Calculations on Ni₃Sc₂Si (P6₃/mmc, no. 194) with DFT (r2SCAN) yield a bulk modulus of 156 GPa. Calculations on Co₂SiP (Pmn2₁, no. 31) with DFT (r2SCAN) yield a bulk modulus of 213 GPa. Calculations on CeB4 (P4/mbm) with DFT (PBE) yield a bulk modulus of 182 GPa. Calculations on Hf2Ge2TeSe (P4/nmm) with DFT (r2SCAN) yield a bulk modulus of 47 GPa. With DFT (r2SCAN), we obtain for NiPdBi2 (P-3m1) a bulk modulus of 100 GPa. Calculations on Ni₄Co₂B₃ (I4/mcm, no. 140) (no spin) with DFT (r2SCAN) yield a bulk modulus of 286 GPa. Calculations on YAu4 (I4/m) with DFT (r2SCAN) yield a bulk modulus of 124 GPa. Calculations on NbTiLaO₆ (Cm, no. 8) with DFT (r2SCAN) yield a bulk modulus of 130 GPa.